Computed values

Compound	Symmetry	System	Functional	Result
BaTeO4	P21/c	(001) surface	r2SCAN	ionization potential 5.56 eV
Li3Mn3Ti2O10	P-1, triclinic	-	a learned potential, harmonic, on a structure that the potential relaxed and DFT didn't	lowest optical phonon at Γ (negative if imaginary) by a learned potential 36 cm⁻¹; highest phonon at Γ without the LO shift by a learned potential 749 cm⁻¹; lowest phonon among the waves that double the cell (negative if imaginary) by a learned potential 25 cm⁻¹; most imaginary phonon (negative, or 0 if there is none) by a learned potential 0 cm⁻¹; top of the phonon spectrum by a learned potential 805 cm⁻¹; mean phonon frequency by a learned potential 389 cm⁻¹